formula, space group, system, theory, result, measured
CsCl-type CaTl, Pm3̄m, sheared by +1.12% between the [001] and [110] axes, PBE+D3(BJ), min. optical phonon freq. at Γ (imag. as negative) 134.7 1/cm, -
La₄N₂Se₃, Pnnm, -, r2SCAN+D3(BJ)-ATM, min. optical phonon freq. at Γ (imag. as negative) 34.01 1/cm, -
magnesite (MgCO₃), -, +1% (0001) biaxial strain, GGA-PBE, min. optical phonon freq. at Γ (imag. as negative) 200.6 1/cm; ⟨ε_∞⟩ 2.740; isotropically averaged refractive index n(λ → ∞) 1.655; optical anisotropy Δn (n_e − n_o) -0.199, "unstrained MgCO3 (magnesite, R-3c): refractive index = 1.65 (at 589 nm, mean of the principal indices), size of the birefringence = 0.191 (at 589 nm, uniaxial negative)"
Ta₂SbVO₁₀, Pm, -, MACE-MPA-0 (machine-learned potential), min. optical phonon freq. at Γ (imag. as negative) -560.7 1/cm, -